Simulation summary

According to rVV10, the neutral tungsten vacancy (site 2 of 3) in trigonal W3MoSeTe7 (space group P3m1, #156) (supercell size: 36 atoms, reference: pure elements) has a defect formation energy of 2.39 eV.